clean Ir(111), band of the C-H stretch of CH3 bonded to C (the lower in wavenumber of 2 such; one mode per cell) at the reacting site after the step Pt(MeCp)Me3 → Pt(MeCp)Me2* + Me*, cell area 1.0 nm² | rev-vdW-DF2 (remark: other bonds also changed, which the equation doesn't show; the product may have lower forms) | average length of the bonds undergoing the stretching vibration 1.119 angstrom
HfO$_2$ on SiO$_2$/Si(001), O atom (bonded to 2 Si at 1.65 to 1.66 Å with an angle of 142°; 5.8 Å from the defect's centre; 0.1 Å into the Si from the Si/SiO2 interface at the channel's upper face) at interstitial H (charge 0; spin moment 1 μB; 1.4 Å into the amorphous SiO2 from the Si/SiO2 interface at the channel's upper face) in a stack | PBEsol ΔSCF on HSE06 geometries (remark: atoms' shifts narrowly missed their lab check; one small model of the interface) | initial-state part of the defect-induced O 1s BE shift (same atom, with vs. without the defect) 0.01 eV | final-state (screening) contribution to the O 1s binding energy shift relative to the same atom in the defect-free structure -0.03 eV
polar o-phase (Pca21) ZrO$_2$ (011) film with 8 layers of metal ions and vacuum on both sides, c-axis polarization, 38 Å² cell, 4 H$_2$O added to each surface, 1 H⁺ relocated from the positively poled to the negatively poled surface | r²SCAN on r²SCAN+rVV10 geometries (remark: not checked against measurements; some molecules are loosely bound and turn easily; sensitive to the arrangement of H) | vacuum level offset ΔE$_{vac}$ (positive polar face minus negative polar face) 1.32 eV
COOH adsorbed on Ru(0001) precovered with 1.3 cod per nm², 1.59 nm² cell, cod: 1,5-cyclooctadiene | r²SCAN+rVV10//rev-vdW-DF2 (remark: the same calculation in rev-vdW-DF2 missed its lab check on clean surfaces) | formation energy (gas-phase references: H$_2$O, CH$_4$, H$_2$) 0.96 eV
NiCl2(10-14), reaction Ni(NH2)* + Cl* + NH3(g) → Ni(NH2)2* + HCl(g) at a top Ni atom (originally bonded to 5 Cl), 1.44 nm² cell | rev-vdW-DF2//r²SCAN+rVV10 (remark: not checked against measurements; its electronic state is in doubt) | ΔE of ligand uptake 0.78 eV
clean Pd(111), ordered monolayer of the amine C8H19N (R-NH2 → RNH2*, R = octyl), coverage 5.09 molecules nm⁻², 1 per surface cell | rev-vdW-DF2 (remark: this kind of calculation missed its lab check; r2SCAN+rVV10's magnetism here may be an artefact) | height of the monolayer's topmost atom above that of the uncoated surface, excluding hydrogen atoms 11.0 angstrom
the reactant complex of the gas-phase oxidative addition Ru(dmbd)(CO)2 + H2S → RuH(dmbd)(SH)(CO)2, singlet; dmbd: 2,3-dimethylbutadiene | ωB97X-D3(BJ) | sulfur–hydrogen distance for the bond that the reaction cleaves 1.34 angstrom | sulfur-hydrogen bond order from Mayer analysis for the bond that the reaction breaks 0.95 | Ru-S bond distance (bond that forms during the reaction) 2.40 angstrom | Mayer bond order for the ruthenium–sulfur bond established in the course of the reaction 0.58 | Ru-H bond distance (bond that forms during the reaction) 3.11 angstrom | Mayer bond order for the ruthenium–hydrogen bond established in the course of the reaction 0.00
isolated Fe adatom at a close-packed step edge of Mo(110) | transition-state theory on PBEsol with r²SCAN+rVV10's prefactor (remark: the same calculation in r2SCAN+rVV10 missed its lab check on barriers) | per-path rate constant for interlayer hopping down the step at 25 °C 1.3e-05 s⁻¹ | per-path rate constant for interlayer hopping down the step at 100 °C 0.039 s⁻¹ | per-path rate constant for interlayer hopping down the step at 250 °C 380 s⁻¹ | per-path rate constant for interlayer hopping down the step at 400 °C 62000 s⁻¹